Compound & Symmetry & Case & Functional & Result \\
\hline
TiSe & Pnma & - & optB86b-vdW & density of states within about 0.4 eV of the Fermi energy 0.643 states/eV per atom \\
Sn$_{5}$Si$_{9}$ & Cm & - & DFT-LDA & density of states within about 0.4 eV of the Fermi energy 0.067 states/eV per atom \\
Ge$_{3}$Si$_{2}$C & Imm2 & - & GGA-PBE & density of states within about 0.4 eV of the Fermi energy 0.125 states/eV per atom \\
WAlBi & I4mm & neutral V$_{Al}$, 27-atom cell & AM05 & density of states within about 0.4 eV of the Fermi energy 0.468 states/eV per atom \\
covellite copper(II) sulfide & P6$_{3}$/mmc & - & DFT-LDA & density of states within about 0.4 eV of the Fermi energy 0.304 states/eV per atom \\
Li$_{4}$MoFe$_{3}$P$_{4}$ & Amm2 & - & GGA-PBEsol & density of states within about 0.4 eV of the Fermi energy 0.528 states/eV per atom; spin polarization around the Fermi energy -31.42 %; largest on-site spin moment 1.377 μ_B \\
Ni2In3 & P-3m1 & - & DFT-LDA & density of states within about 0.4 eV of the Fermi energy 0.341 states/eV per atom \\
face-centered cubic nickel & - & neutral Ni$_{i}$, 27-atom cell & GGA-PBEsol & density of states within about 0.4 eV of the Fermi energy 1.461 states/eV per atom; spin polarization around the Fermi energy -60.83 %; net spin magnetization integrated over the cell 16.52 μ_B; largest on-site spin moment 0.728 μ_B \\